Calculated properties

## Cs2Sn5Si3B16N16F24 [P1]
HSE06 results
volume: 15.9 Å³/atom

## BeSiSe₃ [Cc]
HSE06 results
calculated least direct gap: 2.06 eV

## Mg2In4Se3S5 [Cm]
r2SCAN+rVV10 results
shear modulus: 25 GPa
Young's modulus: 67 GPa

## LaPdAs [P6₃/mmc], (101̄3) face
r²SCAN results
surface energy: 1.11 J/m2